DFT results

compound, space group, system, theory, mean distance to the closest neighbouring atom [angstrom], minimum distance from Se to its nearest neighbors [angstrom], maximum first-shell Se–neighbour separation r_max [angstrom]
trigonal ordered CdS0.75Se0.25, "P3m1, No. 156", "-1.5% equibiaxial strain in (0001), other strain components zero", DFT-PBE, 2.560, 2.623, 2.661